Crystal; Symmetry; Theory; Formation energy [eV per atom]
LaAlTeO₆; P-31c, trigonal; DFT-r2SCAN; -2.59
TiV₃W₆Hg₂; P-1, triclinic; DFT-r2SCAN; -0.06
Cs₂CuTaSe₄; Pmmn, orthorhombic; r2SCAN+rVV10; -1.16
CsAlSi₂As₄; P2, monoclinic; DFT-r2SCAN; -0.24
SrMgC₄; P4₂/nnm, tetragonal; DFT-r2SCAN; 0.14
Ba₃SiO; P6₃cm, hexagonal; DFT-HSE06; -1.21
BaHf2Al20; Fd-3m; DFT-r2SCAN; -0.13
La₄IrCu₂Si₃HCl; P3m1, trigonal; DFT-r2SCAN; -1.00
Ga₂AlP₃HCl; C2/m, monoclinic; r2SCAN+rVV10; -0.68
Ag₁₅ZnSiP₁₅N₃₂; P1, triclinic; r2SCANh; -0.23
ScNi3; R-3m; DFT-r2SCAN; -0.40
BaRuSn; P4/nmm, tetragonal; r2SCAN+rVV10; -0.37
Ti₆Al₂C₅; R-3m, rhombohedral; DFT-r2SCAN; -0.83
wurtsalt ZnZrN₂; -; DFT-HSE06; -1.02
Bi₁₂HfO₂₀; I23, cubic; r2SCAN+rVV10; -1.55
Cs₂Ti₉Pb₅Bi₆; R-3m, rhombohedral; r2SCAN+rVV10; -0.30